Simulation summary

Lu2CoZrO6 (lutetium cobalt zirconium oxide) (Fm-3m); PBE; computed E_gap: 0.0 eV
cubic cesium lead trichloride (Pm-3m); HSE06; computed E_gap: 2.9 eV